| compound | symmetry | case | method | electron affinity [eV] |
|---|---|---|---|---|
| Pb5S4Se (1 1 0) | I4/mmm | 8.8 Å thin film | r2SCAN | 3.35 |